Simulation summary

Formula  Symmetry  System  Theory  Result  measured
intermetallic LiScCuGa  F-43m  start: HSE06  G₀W₀@HSE06  least direct gap by G0W0 from HSE06 0.87 eV; excess of the least direct gap over the band gap by G0W0 from HSE06 0.70 eV  -
silver oxide (AgO2)  P42/mnm  -  PBE  density 6.43 g/cm³; energy above competing phases 390 meV/atom; cohesive energy 2.60 eV/atom; states at Fermi level 0.57 per eV per atom  -
magnesium metasilicate  Pnma  -  PBE  bulk modulus 229 GPa  bulk modulus = 253 GPa (bridgmanite, X-ray diffraction)
cesium sodium silver telluride (CsNaAg4Te3)  P4/mmm  -  r2SCAN+rVV10  volume 27.4 Å³/atom  -
Sc2ZrAs2Se2  C2/m  -  r2SCAN+rVV10  formation energy -1.58 eV/atom  -
infinite-layer CaFeO2  P4/mmm  -  PBE  magnetic moment 0.76 μB/atom  -
potassium nickel bismuth sulfide (KNi3BiS2)  R-3m  -  r2SCAN  magnetic moment 0.00 μB/atom  -
NaH3F4  R-3  -  r2SCAN+rVV10  volume 9.8 Å³/atom  -